{"formula": "WCrPt6", "sg": "P4/mmm", "xc": "r2SCAN meta-GGA", "interband ε2 at 0.5 eV": 74, "interband ε2 at 0.75 eV": 72, "interband ε2 at 1 eV": 81, "interband ε2 at 1.25 eV": 50, "interband ε2 at 1.5 eV": 37, "interband ε2 at 2 eV": 30}
{"formula": "NbMoSi", "sg": "Pnma", "xc": "r2SCAN meta-GGA", "interband ε2 at 3 eV": 18, "interband ε2 at 5 eV": 11}
{"formula": "Zn3GaAl", "sg": "C2/m", "xc": "r2SCAN meta-GGA", "interband ε2 at 0.5 eV": 127, "interband ε2 at 0.75 eV": 119, "interband ε2 at 1 eV": 106, "interband ε2 at 1.25 eV": 80, "interband ε2 at 1.5 eV": 56, "interband ε2 at 2 eV": 32}
{"formula": "ZrCoIrIn", "sg": "F-43m", "xc": "r2SCAN meta-GGA", "interband ε2 at 3 eV": 18, "interband ε2 at 5 eV": 12}
{"formula": "SrMgPdGa", "sg": "R3m", "xc": "r2SCAN meta-GGA", "interband ε2 at 3 eV": 4.8, "interband ε2 at 5 eV": 4.7}
{"formula": "Mg5Ag6Sn", "sg": "Cmmm", "xc": "r2SCAN meta-GGA", "interband ε2 at 3 eV": 8.0, "interband ε2 at 5 eV": 2.0}
{"formula": "CaMg2Rh", "sg": "Cmcm", "xc": "r2SCAN meta-GGA", "interband ε2 at 3 eV": 8.0, "interband ε2 at 5 eV": 3.1}
{"formula": "SrIrAs2", "sg": "R-3m", "xc": "r2SCAN meta-GGA", "interband ε2 at 3 eV": 10, "interband ε2 at 5 eV": 9.8}
{"formula": "Fe4Au", "sg": "I4/m", "xc": "r2SCAN meta-GGA", "interband ε2 at 3 eV": 14, "interband ε2 at 5 eV": 5.2}
{"formula": "CuAu2GeSe4", "sg": "I-4", "xc": "r2SCAN meta-GGA", "interband ε2 at 0.5 eV": 13, "interband ε2 at 0.75 eV": 13, "interband ε2 at 1 eV": 7.9, "interband ε2 at 1.25 eV": 8.3, "interband ε2 at 1.5 eV": 7.9, "interband ε2 at 2 eV": 5.1}
{"formula": "Sc4CNS2", "sg": "P2/m", "xc": "r2SCAN meta-GGA", "interband ε2 at 3 eV": 6.3, "interband ε2 at 5 eV": 7.7}
{"formula": "ordered La2Mg0.5Zn0.5", "sg": "P4/mmm", "xc": "r2SCAN meta-GGA", "interband ε2 at 3 eV": 8.7, "interband ε2 at 5 eV": 3.6}